Simulation summary

compound  space group  case  theory  remark  result
NbV$_2$Au$_9$  P-3m1  -  GGA-PBEsol  -  density of states within about 0.4 eV of the Fermi level 1.097 states/eV per atom; spin polarisation near the Fermi level 28.85 %; highest zone-centre vibration of the computed cell 179.9 cm⁻¹; largest spin moment on one atom 2.652 μB
Pt$_5$S$_3$Se$_5$Te$_2$  P3m1  at 4 GPa  BEEF-vdW  -  density of states within about 0.4 eV of the Fermi level 0.309 states/eV per atom
Ta$_6$Zn$_2$GaAl$_3$  C2  -  BEEF-vdW  -  density of states within about 0.4 eV of the Fermi level 0.435 states/eV per atom
Sr$_2$Sc$_2$InGa  Imma  -  LDA  -  density of states within about 0.4 eV of the Fermi level 0.730 states/eV per atom
Co$_2$PtNiAlSi  I2$_1$2$_1$2$_1$  -  AM05  -  density of states within about 0.4 eV of the Fermi level 1.014 states/eV per atom
Au3Cu  Pm-3m  -  GGA-PBEsol  -  density of states within about 0.4 eV of the Fermi level 0.277 states/eV per atom
Sr$_3$TiAl$_2$O$_9$  P-3m1  +0.5% biaxial strain parallel to (0001)  rSCAN  -  density of states within about 0.4 eV of the Fermi level 0.542 states/eV per atom
TaNb3PN3  Cm  -  LDA  -  density of states within about 0.4 eV of the Fermi level 0.137 states/eV per atom
ZrTi$_5$W$_2$Zn$_4$  I4/mmm  -  AM05  -  density of states within about 0.4 eV of the Fermi level 0.895 states/eV per atom
LaNiB$_2$  Amm2  -  AM05+U  -  density of states within about 0.4 eV of the Fermi level 0.584 states/eV per atom
Mg$_4$ZnCd$_3$Hg$_4$  P-43m  cell parameters taken from Mg$_4$ZnCd$_3$In$_4$  MS-PBEl  -  density of states within about 0.4 eV of the Fermi level 0.385 states/eV per atom
GaP$_2$  Pa-3  cell parameters taken from SiP$_2$  GGA-PBEsol  doubtful  density of states within about 0.4 eV of the Fermi level 0.423 states/eV per atom
Sc$_2$CoIn  Cmmm  -  LDA  -  density of states within about 0.4 eV of the Fermi level 0.634 states/eV per atom; spin polarisation near the Fermi level 0.64 %; largest spin moment on one atom 0.596 μB
BaHfSb2  C2/m  -  optPBE-vdW  -  density of states within about 0.4 eV of the Fermi level 0.263 states/eV per atom
W2Ru6Al3Ga  I4mm  -  r²SCAN  -  density of states within about 0.4 eV of the Fermi level 0.494 states/eV per atom
W$_2$TiMoTe$_8$  P-6m2  +1.5% [11-20] uniaxial strain, lateral dimensions fixed  rVV10  -  density of states within about 0.4 eV of the Fermi level 0.299 states/eV per atom; energy relative to the unstrained cell 1.790 meV/atom; uniaxial stress, positive in tension 1.438 GPa
Hf3ZrSe6Te2  P2/m  -  rVV10  -  density of states within about 0.4 eV of the Fermi level 0.201 states/eV per atom; shear modulus (Hill average) 21.02 GPa; Young's modulus (Hill average) 51.82 GPa; Poisson's ratio (Hill average) 0.233
SnGe$_7$  I-42m  -  vdW-DF3-opt2  -  density of states within about 0.4 eV of the Fermi level 0.447 states/eV per atom
CdPbGeO4  Pmc21  -  mBEEF  doubtful: the cell isn't fully relaxed  density of states within about 0.4 eV of the Fermi level 0.118 states/eV per atom
HfZr2ScGa4Sb4  Imm2  -  GGA-PBEsol  -  density of states within about 0.4 eV of the Fermi level 0.587 states/eV per atom; shear modulus (Hill average) 40.29 GPa; Young's modulus (Hill average) 104.9 GPa; highest zone-centre vibration of the computed cell 260.1 cm⁻¹; energy of mixing from HfSc3Ga4Sb4 and HfZr3Ga4Sb4 in the I4mm structure 10.49 meV/atom; Poisson's ratio (Hill average) 0.302
HfTa$_2$Pt$_2$S$_{10}$  C2/m  -  rVV10  -  density of states within about 0.4 eV of the Fermi level 0.322 states/eV per atom; shear modulus (Hill average) 26.54 GPa; Young's modulus (Hill average) 66.55 GPa; Poisson's ratio (Hill average) 0.254
Co$_4$Ni$_4$AsP$_3$  I4mm  at 10 GPa  WC  -  density of states within about 0.4 eV of the Fermi level 0.382 states/eV per atom
SnSi$_{11}$  P3m1  cell parameters taken from GeSi$_{11}$  LDA  -  density of states within about 0.4 eV of the Fermi level 0.098 states/eV per atom
BaPd$_4$O$_8$  R-3m  cell parameters taken from BaNi$_4$O$_8$  r²SCAN  doubtful: a missing or small moment may come from starting with too little spin, or none  density of states within about 0.4 eV of the Fermi level 0.604 states/eV per atom